1. orthorhombic Ag2CuAl2(010) surface (Imm2), 5.6 Å thick: r²SCAN WF 4.22 eV
2. orthorhombic MgH2OCl2(100) surface (Pnma), 4.4 Å thick: N12-SX calculated direct band gap 6.271 eV
3. trigonal Nb2CSSe (P3m1), Si dopant on a C site, substitution level 1/7: TM (remark: doubtful: it includes the strain energy of another functional's geometry) substitution energy E_sub 2.15 eV
4. Sc2InS (R3m), (11-20) surface, 5.3 Å film: HSE calculated band gap 0.00 eV
5. Ba3Pd4Au4 (I-42m), neutral N interstitial, 33-atom cell: r²SCAN (remark: doubtful: the average over energy may be far from the value at the Fermi level itself, and can even change the other way) D(E) averaged from about 0.4 eV below to about 0.4 eV above E_F 0.222 states/eV per atom
6. tetragonal RuPt5 (P4/mmm): rev-vdW-DF2 (remark: doubtful: it includes the strain energy of another functional's geometry) formation energy from the elements -0.01 eV per atom
7. orthorhombic CaMg2Pt (Pnma), neutral Ca monovacancy, 32-atom simulation cell: GGA-PBEsol D(E) averaged from about 0.4 eV below to about 0.4 eV above E_F 0.479 states/eV per atom
8. tetragonal In4Sn5 (I4/mmm), neutral Sn monovacancy (next to 6 In and 6 Sn), indium-rich, 27 atoms/cell: PET-OMat-S (machine-learned potential) E_f 0.25 eV
9. gamma′-Fe3NiN, Co dopant on a Ni site, substitution level 1/8: GGA-PBEsol D(E) averaged from about 0.4 eV below to about 0.4 eV above E_F 1.115 states/eV per atom, degree of spin polarisation around E_F -39.93 %, total spin magnetic moment of the cell 58.57 μB, largest single-site spin moment (m_max) 2.050 μB
10. Pd13Cu3 (Amm2): r²SCAN D(E) averaged from about 0.4 eV below to about 0.4 eV above E_F 1.386 states/eV per atom
11. hexagonal TiIrGe(11-20) surface (P-6m2), 8.5 Å thick: HSEsol D(E) averaged from about 0.2 eV below to about 0.2 eV above E_F 0.774 states/eV per atom
12. chalcopyrite CuGaS2 (I-42d), Fe dopant on a Ga site, substitution level 1/8: HSE calculated largest gap near E_F 1.348 eV, calculated energy separation between the highest filled and lowest empty states 1.348 eV, total spin magnetic moment of the cell 5 μB, largest single-site spin moment (m_max) 3.847 μB; vs experimental value: undoped CuGaS2 (I-42d): band gap = 2.4 eV
13. hexagonal La6AuIn2 (P-62m): r²SCAN calculated band gap 0.00 eV
14. monoclinic PtNi3Si4 (P21/m), Zn dopant on a Si site (next to 6 Ni and 2 Si), substitution level 1/16: mBEEF D(E) averaged from about 0.4 eV below to about 0.4 eV above E_F 0.254 states/eV per atom
15. trigonal SrAg2S2 (P-3m1): GGA-PBEsol (remark: doubtful) average ε_∞ 7.871, long-wavelength refractive index n_∞ averaged over polarisation directions 2.806
16. orthorhombic Sc5Ga2Te (Fmmm), Zn dopant on a Ga site, substitution level 1/8: SevenNet-0 (machine-learned potential) substitution energy E_sub 0.69 eV